Calculated properties

Q: What does DFT (PBEsol) give for Zn/W-codoped ZrO2 in the antipolar Pbca phase, 3.12 cation% Zn and 3.12 cation% W (fully relaxed, single Zr30ZnWO64 SQS) (remark: not checked against measurements)?
A: The theoretical Eg (counting any defect levels) is 2.5 eV.

Q: What does DFT-LDA give for (Sr, Zr) co-substituted perovskite BaTiO3 (2 Sr on Ba sites and 2 Zr on Ti sites per 8 formula units) (single quasirandom supercell with Cm symmetry at zero stress) (remark: not checked against measurements; its symmetry isn't settled)?
A: The theoretical Eg is 2.3 eV.

Q: What does HSE06 hybrid DFT give for wurtzite Zn0.67Mg0.33O with Sr on 16.7% of the cation sites (stress-free, one quasi-random Zn24Mg16Sr8O48 cell) (remark: this method missed its lab check)?
A: The theoretical Eg (counting any defect levels) is 3.5 eV.

Q: What does HSE06 on r²SCAN+rVV10 geometries give for (Al, F) co-substituted perovskite SrZrO3 (1 Al on Zr sites and 1 F on O sites per 8 formula units) (most stable configuration found, fully relaxed cell, P1 symmetry) (remark: not checked against measurements)?
A: The theoretical Eg is 5.2 eV.

Task: estimate the DD-PBE0 on r²SCAN+rVV10 geometries result for a perovskite SrZrO3 supercell of 8 formula units with 1 Zr replaced by Mg and another 1 by W (space group P-1, lowest-energy configuration sampled, fully relaxed at zero pressure) (remark: not checked against measurements).
Answer: theoretical Eg 4.0 eV

Task: estimate the HSE06 on r²SCAN+rVV10 geometries result for m-phase HfO2 (P21/c) containing magnesium at 3.12% and tungsten at 3.12% of all cations (fully relaxed, single Hf30MgWO64 SQS) (remark: not checked against measurements).
Answer: theoretical Eg (counting any defect levels) 3.7 eV

Q: What does HSE06 on r²SCAN+rVV10 geometries give for layered hexagonal phase of GaN containing magnesium at 6.25% and molybdenum at 2.08% of the cation sites, constrained to stay flat (fully relaxed, single Ga44Mg3MoN48 SQS) (remark: this method missed its lab check)?
A: The theoretical Eg (counting any defect levels) is 1.9 eV.

Task: estimate the HSE06 on r²SCAN+rVV10 geometries result for ZrO2:Ti (12.5 cat%) in the monoclinic P21/c phase (Zr28Ti4O64 SQS supercell, one configuration, matched to the polar phase's (111) plane at -2% biaxial strain, own lowest-energy orientation) (remark: not checked against measurements; the monoclinic phase is strongly distorted).
Answer: theoretical Eg (counting any defect levels) 4.9 eV